First-principles data

MACE-MPA-0 (machine-learned potential) gives Al₄NP₂Sb in P4̄m2 (under biaxial strain of +1.6% in the (110) plane) (remark: without LO-TO splitting) an ω_max(Γ) of 489 cm⁻¹.

PBEsol predicts that MgBe₃H₄F₄ in C2 has a highest zone-center phonon frequency of the computed cell of 2044 cm⁻¹.